Calculated properties

r2SCAN meta-GGA predicts that ZrAg3F8 [Pm-3m, No. 221] (remark: elastically unstable) has a C11 of 133 GPa, a C12 of 71.3 GPa and a C44 of -4.0 GPa.

r2SCAN meta-GGA gives Al12RuMn [Amm2, No. 38] a C66 of 44.5 GPa.

r2SCAN meta-GGA gives Ga2AgSrGe [Imm2, No. 44] a C44 of 20.8 GPa.

r2SCAN meta-GGA gives Mo6ScS8 [P1, No. 1] a C14 of 1.9 GPa.

r2SCAN+U predicts that RhMnO4 [I4_1md, No. 109] has a C66 of 19.2 GPa.

r2SCAN meta-GGA gives CoMn4Ti5 [P4/mmm, No. 123] a C44 of 50.2 GPa and a C66 of 58.5 GPa.

r2SCAN+rVV10 predicts that AgBaN [C2/m, No. 12] has a C44 of 19.2 GPa, a C55 of 20.6 GPa, a C66 of 15.6 GPa, a C15 of 7.5 GPa, a C25 of 3.5 GPa and a C35 of 1.2 GPa.

r2SCAN+U predicts that MnTi3(PO4)6 [R3] has a C12 of 8.3 GPa, a C44 of 57.1 GPa and a C14 of -8.8 GPa.

r2SCAN meta-GGA gives Ga3Co2Ca2 [C2/m, No. 12] a C22 of 119 GPa.

r2SCAN meta-GGA gives CuPd4Mo [Pmmm, No. 47] a C55 of 7.5 GPa.

r2SCAN meta-GGA predicts that Al2PtNi2CoMn2 [P-4m2, No. 115] has a C66 of 65.5 GPa.

r2SCAN+rVV10 gives BaTeSe3 [P21/c] a C11 of 55.3 GPa.